First-principles data

Formula & Symmetry & Case & Functional & V/N [Å³/atom] \\
\hline
Al$_3$Sc$_5$N$_8$ & Pmmm, #47 & - & r2SCAN0 & 10.2 \\
Ga2AlNP2 & P3m1 & +1% biaxial strain in the (0001) plane & PET-OMAD-S+D3(BJ) (machine-learned potential) & 16.8 \\
AgRhTi$_4$ & P4/mmm, #123 & - & rev-vdW-DF2 & 16.3 \\
AsH & Ama2, #40 & - & vdW-DF2 & 19.7 \\
Ni$_2$RhTa & I$\bar{4}$m2, #119 & - & MS1 & 12.8 \\
SnZr$_2$Mg & P4/mmm, #123 & - & LDA & 20.3 \\
ZrSc$_2$Ba$_3$O$_9$ & P$\bar{3}$m1, #164 & - & HSEsol+SOC & 14.3 \\
Pb$_2$Sn$_3$Si$_3$ & Amm2, #38 & - & GGA-PBEsol & 30.1 \\
Nb$_2$SrPb$_3$O$_9$ & P$\bar{3}$m1, #164 & - & SevenNet-0+D3(BJ) (machine-learned potential) & 16.1 \\
AlPtTa & F$\bar{4}$3m, #216 & - & BEEF-vdW & 18.7 \\
Zn$_3$HgCdS$_3$Te$_2$ & Cm, #8 & - & GGA-PBEsol & 24.5 \\
half-Heusler SnAlLi & F$\bar{4}$3m, #216 & - & PET-OMAD-S (machine-learned potential) & 21.6 \\
Zn$_3$HgTe$_2$S$_2$ & Cm, #8 & - & WC & 24.5 \\
ZnMg$_3$O$_4$ & C2/m, #12 & 1.5 GPa & rigid-ion Morse (force field) & 9.3 \\
ZnHgCa$_2$Se$_4$ & R3m, #160 & - & vdW-DF2 & 33.4 \\
Hf3Zn & Pm-3m & - & WC & 19.2 \\